DFT results

Compound  Space group  Method  Formation energy from the elements [eV/atom]
Ti2VAl  Fm-3m  r²SCAN  -0.3